DFT results

Crystal	System	Theory	Remark	Activation energy for reaction out of the adsorbed state from the Arrhenius equation at 250 °C [eV]	log10 of the surface reaction rate constant relative to the adsorbed state, k in s⁻¹, T = 250 °C	log10 k<sub>r</sub> (reverse reaction, k<sub>r</sub> in s⁻¹) at 250 °C	log10 of the fraction of impinging molecules that react at 250 °C
amorphous SiO<sub>2</sub> surface with an OH density of 4.1 nm⁻²	reaction O-H* + HfCp(NMe2)3 → O-Hf(C5H5)(NMe2)2* + HNMe2 (HfCp(NMe2)3 = (cyclopentadienyl)tris(dimethylamido)hafnium) at a full inhibitor layer of 2,2,6,6-tetramethyl-3,5-heptanedione (enol) (bound by Hthd + OH* → C11H19O2* + H2O; 1.4 per nm²), less one molecule per cell,, lateral cell area 1.45 nm², under 10 Pa of gas	transition-state theory on HSE06-D3(BJ)//r2SCAN+rVV10	not checked against measurements; from a constrained structure, not a true saddle; one patch of a glass that a learned potential made; the slab has a lower form; with estimated vibrations	0.17	8.6	5.4	-0.9